Simulation summary

## clean In0.5Ga0.5As(110), surface Ga atom (bonded to 3 As, and to O of the adsorbate; 0.6 Å below the adsorbate-free surface's top heavy atom) beside intact adsorbed acetylacetone (enol), coverage 0.69 per nm²
HSE06 ΔSCF on r2SCAN+rVV10 geometries results
remark: its lab check passed, but had no case like this; the alloy is an ordered stand-in; its calibration, in a metal, may not carry over
core-level Ga 2p3/2 binding energy (from the vacuum level of the adsorbate-free surface, calibrated to one measured line): 1122.00 eV

## clean GaAs(110), surface Ga atom (bonded to 3 As, and to N of the adsorbate; 0.4 Å below the adsorbate-free surface's top heavy atom) beside the adsorbed product of the step N2H4 → NHNH2* + H* (N2H4 dissociates at a bond to H), coverage 0.74 per nm²
r2SCAN ΔSCF on r2SCAN+rVV10 geometries results
remark: its lab check passed, but had no case like this; its calibration, in a metal, may not carry over; the product may have lower forms
core-level Ga 2p3/2 binding energy (from the vacuum level of the adsorbate-free surface, calibrated to one measured line): 1122.15 eV

## bare (010) β-Ga2O3, surface Ga atom (bonded to 3 O, and to C of the adsorbate; 0.1 Å above the adsorbate-free surface's top heavy atom) beside reacted ZnEt2 (split into C2H5Zn (on Ga and O) and C2H5 (on Ga)), coverage 0.73 per nm²
PBEsol ΔSCF on r2SCAN+rVV10 geometries results
remark: its lab check passed, but had no case like this; the surface is metastable, as it has a lower form; its calibration, in a metal, may not carry over; other products may be lower
core-level Ga 2p3/2 binding energy (from the vacuum level of the adsorbate-free surface, calibrated to one measured line): 1122.52 eV

## clean GaN(10-10), surface Ga atom (bonded to 3 N, and to S of the adsorbate; 0.1 Å below the adsorbate-free surface's top heavy atom) beside intact adsorbed EtSH, coverage 1.01 per nm²
r2SCAN ΔSCF on r2SCAN+rVV10 geometries results
remark: its lab check passed, but had no case like this; its calibration, in a metal, may not carry over; at best metastable, as a reacted form is lower
core-level Ga 2p3/2 binding energy (from the vacuum level of the adsorbate-free surface, calibrated to one measured line): 1121.94 eV